Computed values

Within HSE06 hybrid DFT, interstitial H near the a-HfO2/a-SiO2 interface (0.1 Å into the amorphous HfO2 from interface 1, bonded to 1 O at charge +1, bonded to 1 Si at charge -1) (remark: one site in one model; a metastable level; includes a wider rearrangement of the stack; the H stays a proton, with its electrons on the stack's own atoms; not converged with the cell's size; this method missed its lab check) is found to have a trap energy E_T − E_V for the 0/-1 transition, with respect to the a-HfO2 valence band of 2.15 eV, a thermodynamic transition level (0/-1), energy below the conduction band minimum of amorphous HfO2 of 3.40 eV, a trap energy E_T − E_V for the 0/-1 transition, with respect to the a-SiO2 valence band of 2.98 eV and a thermodynamic transition level (0/-1), energy below the conduction band minimum of amorphous SiO2 of 4.49 eV.